compound; symmetry; functional; result
CaAu2O4; I41/a; DFT (r2SCAN); "electron density-of-states effective mass 3.3 m0; Nc at 300 K 1.5e+20 cm^-3; splitting between the lowest and second-lowest conduction bands 0.56 eV; hole eff. mass 5.6 m0; DOS effective mass m*_DOS (holes) 15 m0; effective density of states at the valence band edge at 300 K 1.5e+21 cm^-3"
TiTaMn4; F-43m; DFT (r2SCAN); "reflectivity at 450 nm 59 %; reflectivity at 550 nm 59 %; reflectivity at 633 nm 59 %; reflectivity at 650 nm 59 %"
Ca2PtGa10; I4/mmm; DFT (r2SCAN); "mean Ca Bader volume 14.8 Å³; mean Pt Bader volume 23.5 Å³; mean Ga Bader volume 19.7 Å³"
RbNiNpSe3; P21/m; r²SCAN+rVV10; "mean Rb Bader volume 27.6 Å³; mean Ni Bader volume 13.7 Å³; mean Np Bader volume 20.8 Å³; mean Se Bader volume 34.8 Å³"
La2Pt3AlSn4; P-4m2; DFT (r2SCAN); "bare Drude plasma energy 4.26 eV; smallest principal value of unscreened ħω_p 2.90 eV; lowest plasmon frequency 13.26 eV; solar absorptance at zero transmittance 46 %; visible light transmission (VLT) through a 10 nm film 25 %; hyperbolic bandwidth 0.00 eV"
BaMgAg; P-62m; DFT (r2SCAN); "zz component of the Ba electric-field-gradient tensor in its principal axis system 4.68 ×10²¹ V/m²; Ba-site field-gradient asymmetry parameter 0.31; Ba quadrupolar coupling constant CQ (absolute value) 26.7 MHz; max. NQR freq. (Ba) 13.6 MHz; zz component of the Mg electric-field-gradient tensor in its principal axis system 0.65 ×10²¹ V/m²; Mg-site field-gradient asymmetry parameter 0.91"
CaPu2F7; R-3m; DFT (r2SCAN); "volume magnetization μ0M 0.80 T; spin polarization ratio at the Fermi level 100 %"
MgAuIn2; Cmcm; DFT (r2SCAN); "In quadrupolar coupling constant CQ (absolute value) 44.3 MHz; max. NQR freq. (In) 7.38 MHz"